First-principles data

ZnTe, Zn antisite on the Te site (Zn_Te); DFT-HSE06; (2+/+) double donor level above the valence band 0.83 eV; (2+/+) double donor level below the conduction band 1.49 eV; (+/0) donor level above the valence band 1.27 eV; (+/0) donor level below the conduction band 1.05 eV; (0/-) acceptor level above the valence band 1.31 eV; (0/-) acceptor level below the conduction band 1.01 eV
KCuS (Pnma), Cl on S's site; DD-RSH-CAM; (+/-) transition level above the valence band 3.25 eV; (+/-) transition level below the conduction band 1.41 eV
Sr2CuGaO3S (P4/nmm), substitutional Si on the Ga site (Si_Ga); DFT-HSE06; (+/0) donor level above the valence band 2.04 eV; (+/0) donor level below the conduction band 0.02 eV
MgMn2Se3 (Immm), (103) surface, ending in MgMn2Se3 over MgMn2Se3; DFT-r2SCAN; sphere-integrated magnetic moment of the topmost manganese atoms 4.36 μB
Bi2Sn2Te2S3 (P-3m1); r2SCAN+rVV10; E_exf 19.0 meV/Å²; energy of exfoliation 32 meV atom⁻¹; single-layer ionization energy (IE) 5.04 eV
Pr5Si2O8(SeO3)3F (P-1), H interstitial (H_i), in the growth environment that most promotes this defect; r2SCAN with HSE06 band edges; energy of defect formation with the Fermi level at the gap centre 1.17 eV
Sr2Ga3Si (Fmmm), Ga interstitial migration, path: the easiest; r2SCAN on a learned potential's paths; migration energy 0.59 eV
Ba3Sr4O7(011) slab (Immm), outermost layer a half layer of Ba, subsurface O, Ba, O and Sr, from the bulk band edges; DFT-HSE06; electron affinity (EA) -0.25 eV
GaN, H interstitial paired with substitutional Sn on the Ga site (H_i–Sn_Ga); DFT-HSE06; pairing energy ((Sn_Ga-H_i) (q = +2) from Sn_Ga (q = +1) + H_i (q = +1), positive means attraction) -0.49 eV; pairing energy ((Sn_Ga-H_i) (q = 0) from Sn_Ga (q = +1) + H_i (q = -1), positive means attraction) 0.98 eV
Rb2(OH)Br (P21/m), Rb vacancy, site 2e at 0.21 0.25 0.38, in the growth that favours it most; r2SCAN+rVV10 with HSE06 band edges (remark: further charges may be stable); energy of defect formation with the Fermi level at the gap centre 1.10 eV
beta-Si3N4 (P63/m), O on N's site next to interstitial H; DFT-HSE06 (remark: the host may rearrange around O_N(-1)); pairing energy ((O_N-H_i) (q = -2) from O_N (q = -1) + H_i (q = -1), positive means attraction) -0.09 eV
Li4Sr3Si2N6(001) slab (C2/m), outermost layer a half layer of Sr, subsurface 2 Li, from the bulk band edges; DFT-r2SCAN; E_vac − E_VBM 2.07 eV
KNOF2 (Pnma), F and O on each other's sites, charge: 0; DFT-r2SCAN (remark: ends as another defect, in which an exchanged atom lies far from the site that it was given); ΔE for site exchange of a nearby atom pair 0.65 eV
Bi3NbO7(010) slab (P-1), outermost layer Bi, subsurface Bi and O, from the bulk band edges; DFT-r2SCAN; E_vac − E_VBM 4.25 eV
Sc2Se3(010) slab (Fddd), outermost layer Sc2Se3, subsurface Sc2Se3, from the bulk band edges; DFT-r2SCAN; electron affinity (EA) 4.51 eV
YPSe3S(001) slab (P-1), outermost layer Se, subsurface SeS; r2SCAN+rVV10; outward displacement of the outermost Se atoms relative to the slab centre 0.02 Å